First-principles data

[optB88-vdW] Tc2Al intermetallic [I4/mmm, No. 139]: electronic density of states near the Fermi level (within about 0.2 eV) = 0.572 states/eV per atom, mean Fermi speed = 4.267 10⁵ m/s
[PBE+D3(BJ)] ZnSiBi2 [I-42d, No. 122] (remark: doubtful): electronic density of states near the Fermi level (within about 0.2 eV) = 0.043 states/eV per atom
[r²SCAN] Sn3S2Se [Immm] (remark: doubtful: it includes the strain energy of another functional's geometry): formation energy from the elements = -0.40 eV/atom
[PET-OMat-S (machine-learned potential)] VMoN2 [P-3m1]: lowest Γ-point phonon frequency excluding acoustic modes (imaginary reported as negative) = 200.4 cm-1